First-principles data

Crystal; System; Functional; Remark; Stable charge across the gap of Si [e]
oxygen vacancy near the SiO2/Si(111) interface; within a-SiO2, 5.1 Å beyond interface 2, first shell of 2 Si; r2SCAN meta-GGA; "one site in one model; shallow levels aren't counted"; 0.00